Simulation summary

At the r²SCAN level, a (110)-oriented surface of CaMgCu4 in F-43m, #216 shows an electron work function of 3.57 eV. According to r²SCAN, a (11-2)-oriented surface of Sc3B4C in C2/m, #12 has an electron work function of 3.08 eV. At the r²SCAN level, a (10-11)-oriented surface of niobium nitride in P-62m, #189 shows an electron work function of 3.91 eV. As measured, NbN (phase not stated) has a work function of 3.92 eV. According to r²SCAN, the (210) surface of Cr2FeP3 in Pnma has an electron work function of 4.50 eV. According to r²SCAN, a (11-24)-oriented surface of NiAs-type chromium monotelluride in P63/mmc, #194 has an electron work function of 4.28 eV. At the r²SCAN level, the (001) surface of MgCo2Ge2 in I4/mmm (no spin) shows an electron work function of 3.43 eV. At the r²SCAN level, the (104) surface of Co3Cu5 in P4/mmm shows an electron work function of 4.95 eV. At the r²SCAN level, a (031)-oriented surface of Pt3Ga2As in Pnma, #62 shows an electron work function of 4.63 eV. According to r²SCAN, a (001)-oriented surface of CaCo3O6 in Cmcm, #63 has an electron work function of 1.94 eV. According to LDA, the (20-1) surface of Y3FeNi in C2/m (no spin) has an electron work function of 2.82 eV. According to r²SCAN+rVV10, the (01-15) surface of MgSn2Sb2 in R-3m has an electron work function of 4.25 eV. According to r²SCAN, a (100)-oriented surface of Ta2CN in I41/amd, #141 has an electron work function of 3.41 eV. At the r²SCAN level, a (110)-oriented surface of Co2Rh in Fd-3m, #227 shows an electron work function of 4.44 eV. At the r²SCAN level, a (112)-oriented surface of Mn5Co2Al in P4/mmm, #123 shows an electron work function of 4.34 eV. According to r²SCAN, a (150)-oriented surface of LaFeGeSi in Cmcm, #63 has an electron work function of 3.62 eV. According to r²SCAN, a (111)-oriented surface of Ti2NiB3 in Pmmm, #47 (spin-restricted) has an electron work function of 4.39 eV. At the r²SCAN level, a (221)-oriented surface of Rh2CoIn in Fm-3m, #225 shows an electron work function of 4.40 eV. According to r²SCAN, the (130) surface of V4N5 in I4/m has an electron work function of 4.26 eV. At the r²SCAN level, a (102)-oriented surface of FeCo4SiB2 in I4/mcm, #140 shows an electron work function of 4.78 eV. According to r²SCAN, a (10-11)-oriented surface of TiTa2Co9 in P-3m1, #164 has an electron work function of 4.54 eV. At the r²SCAN level, the (11-1) surface of Mn5PdPt4 in C2/m shows an electron work function of 4.25 eV. At the r²SCAN level, a (010)-oriented surface of divanadium phosphide in Amm2, #38 shows an electron work function of 4.32 eV. According to r²SCAN, a (111)-oriented surface of Pt2Ga3Si in Pn-3m, #224 has an electron work function of 4.45 eV. At the r²SCAN level, a (103)-oriented surface of LaFe2Ge2 in I4/mmm, #139 shows an electron work function of 3.80 eV.